InGa2AlO6 in R3 (+2.4% biaxial strain in the (0001) plane) was studied in revTPSS, where its effective mass of electrons equals 0.22 m_e.
Within PW91, lanthanum scandate in #140 is found to have an effective mass of electrons of 0.84 m_e.
Within DFT (PBEsol), Pb3Se2Te in #187 is found to have an effective mass of electrons of 0.21 m_e.
Within DFT (PBEsol), MgGaAlO4 in #160 (at 3 GPa) is found to have an effective mass of electrons of 0.31 m_e.